First-principles data

- Fe4CoPt3 (C2/m), Pd substituting for Pt (next to 4 Co and 8 Fe), 1 in 12: HSE (remark: doubtful: the cells may differ in a second way, such as a distortion that only some of them made, so their differences needn't come from the stated change) substitution energy E_sub -0.4 eV
- VSn2TaSe8 (P2/m), Bi substituting for Se (next to 1 Sn and 2 Ta), 1 in 16: SevenNet-l3i5 (machine-learned potential) (remark: doubtful: it includes the strain energy of another functional's geometry) substitution energy E_sub 1.4 eV
- zirconium tantalum niobium nitride (ZrTa2NbN4) (P4mm), (110) face, t_film = 4.4 Å: r²SCAN work function 2.9 eV
- intermetallic Sr2ZnIn2 (C2/m), V_{Sr}^× (8-fold site), 30-atom host supercell: GGA-PBEsol electronic density of states near the Fermi level (within about 0.4 eV) 0.661 states/eV per atom
- cesium yttrium fluoride (CsY2F7) (Cmmm), V_{F}^× (site 2 of 3), 40-atom host supercell: N12 computed widest DOS gap near the Fermi level E_F 5.233 eV, computed highest occupied to lowest unoccupied eigenvalue gap 0.000 eV
- Sn2F3Cl (P213), Cl_{i}^×, 24-atom host supercell: GGA-PBEsol computed widest DOS gap near the Fermi level E_F 2.008 eV, computed highest occupied to lowest unoccupied eigenvalue gap 0.177 eV
- intermetallic MgLa2Zn3Ga4 (C222), Sn_{Ga} (site 2 of 3), 1/12 substitution: r2SCAN+SOC (remark: doubtful: it includes the strain energy of another functional's geometry) substitution energy E_sub 0.3 eV
- intermetallic NbRh5, (100) slab, ca. 8 Å thick, outermost niobium exchanged for molybdenum: rMS-RPBEl electronic density of states near the Fermi level (within about 0.2 eV) 1.267 states/eV per atom
- CsO (Cmce), (110) surface, 15.9 Å film: DFT-LDA ionisation energy 2.2 eV
- hafnium trisulphide (P21/m), Al_{S} (site 2 of 3), 1/24 substitution: r2SCAN+SOC (remark: doubtful: it includes the strain energy of another functional's geometry) substitution energy E_sub 0.6 eV
- CoNiAgCu (Pmm2), Pd substituting for Ag, 1 in 8: r2SCAN+rVV10 (remark: doubtful: it includes the strain energy of another functional's geometry) substitution energy E_sub -0.8 eV
- titanium palladium germanide (TiPdGe) (P-62m), Sb_{Pd}, 16.7% Sb substitution: GGA-PBEsol electronic density of states near the Fermi level (within about 0.4 eV) 0.721 states/eV per atom